Task: estimate the r2SCAN on r2SCAN+rVV10 geometries result for an unsupported (010) nanosheet comprising 6 cationic layers of m-HfO<sub>2</sub> (P21/c) (with 1 NH3 taken up on each face per 26 Å² cell) (remark: not checked against measurements; sensitive to the arrangement of H).
Answer: magnitude of the difference between its faces' vacuum levels 0.01 eV